When a (0001) film of NiCu2Al2 (about 10 Å thick (on the ordered crystal's own axes)) is calculated with DFT (r2SCAN), the calculated band-gap energy is 0.00 eV.